First-principles data

With DFT-PBEsol, we obtain for Hf2GeO6 [Immm] a volume of 10 Å³/atom.